First-principles data

La5Au4In (P4/mmm, No. 123) was studied in r2SCAN, where its La 5d orbital occupancy per atom equals 2.2, its EF-referenced center of mass of the occupied La 5d partial DOS equals -2.28 eV, its La 4f orbital occupancy per atom equals 0.2, its EF-referenced center of mass of the occupied La 4f partial DOS equals -1.88 eV, its Au 5d orbital occupancy per atom equals 9.6 and its EF-referenced center of mass of the occupied Au 5d partial DOS equals -4.86 eV. Rb3Li2PuF9 (P-3m1, No. 164) was studied in r²SCAN+U, where its Rb 4p orbital occupancy per atom equals 5.9, its band center ε_4p − E_VBM of occupied Rb states equals -8.04 eV, its Pu 6d orbital occupancy per atom equals 1.2, its band center ε_6d − E_VBM of occupied Pu states equals -3.80 eV, its Pu 5f orbital occupancy per atom equals 4.7 and its band center ε_5f − E_VBM of occupied Pu states equals -1.17 eV. Within r2SCAN, La2GaSn8 (P4/mmm, No. 123) is found to have a Ga 4p orbital occupancy per atom of 1.8, an EF-referenced center of mass of the occupied Ga 4p partial DOS of -3.94 eV, a Sn 5s orbital occupancy per atom of 1.5, an EF-referenced center of mass of the occupied Sn 5s partial DOS of -6.83 eV, a Sn 5p orbital occupancy per atom of 2.3 and an EF-referenced center of mass of the occupied Sn 5p partial DOS of -2.67 eV. Fr2TlGdF6 (Fm-3m, No. 225) was studied in r2SCAN, where its Tl 6s orbital occupancy per atom equals 1.9, its band center ε_6s − E_VBM of occupied Tl states equals -2.10 eV, its Tl 6p orbital occupancy per atom equals 0.5, its band center ε_6p − E_VBM of occupied Tl states equals -3.84 eV, its Gd 5d orbital occupancy per atom equals 1.1 and its band center ε_5d − E_VBM of occupied Gd states equals -3.43 eV. Within r2SCAN, Y2BeAlBO7 (P2_1, No. 4) is found to have an O 2p orbital occupancy per atom of 5.0 and a band center ε_2p − E_VBM of occupied O states of -2.12 eV. Within r2SCAN, Mg16Al12Si (Cm) is found to have an Al 3p orbital occupancy per atom of 3.0, an EF-referenced center of mass of the occupied Al 3p partial DOS of -3.33 eV, a Si 3p orbital occupancy per atom of 3.4 and an EF-referenced center of mass of the occupied Si 3p partial DOS of -3.36 eV. Within r²SCAN+U, KCaPuF6 (P-31c, No. 163) is found to have a F 2p orbital occupancy per atom of 5.6 and a band center ε_2p − E_VBM of occupied F states of -5.09 eV. Within r2SCAN, Sc4PtGaO (Cmcm) is found to have a Sc 3d orbital occupancy per atom of 1.7, an EF-referenced center of mass of the occupied Sc 3d partial DOS of -2.03 eV, a Pt 5d orbital occupancy per atom of 9.0, an EF-referenced center of mass of the occupied Pt 5d partial DOS of -3.42 eV, a Ga 4s orbital occupancy per atom of 1.3 and an EF-referenced center of mass of the occupied Ga 4s partial DOS of -6.31 eV. RbCrAs2O7 (P-1, No. 2) was studied in r²SCAN+U, where its As 4p orbital occupancy per atom equals 1.2, its band center ε_4p − E_VBM of occupied As states equals -5.41 eV, its O 2p orbital occupancy per atom equals 5.0 and its band center ε_2p − E_VBM of occupied O states equals -3.09 eV. Mn2NiRhN (P4/mmm) was studied in r2SCAN, where its N 2p orbital occupancy per atom equals 4.4 and its EF-referenced center of mass of the occupied N 2p partial DOS equals -6.07 eV. Ca2MgPd3Al4 (P-4m2) was studied in r2SCAN, where its Pd 4d orbital occupancy per atom equals 9.4, its EF-referenced center of mass of the occupied Pd 4d partial DOS equals -3.63 eV, its Al 3p orbital occupancy per atom equals 2.5 and its EF-referenced center of mass of the occupied Al 3p partial DOS equals -2.56 eV. Within r2SCAN, PdSbAs2 (C2/m) is found to have a Pd 4d orbital occupancy per atom of 9.2, an EF-referenced center of mass of the occupied Pd 4d partial DOS of -3.46 eV, a Sb 5s orbital occupancy per atom of 1.8, an EF-referenced center of mass of the occupied Sb 5s partial DOS of -9.22 eV, a Sb 5p orbital occupancy per atom of 3.0 and an EF-referenced center of mass of the occupied Sb 5p partial DOS of -3.49 eV.